First-principles data

We ran r2SCAN+rVV10 on the (001) surface of Bi2 Rh3 S2 (space group C2/m, monoclinic) and found that its surface energy is 0.40 J/m².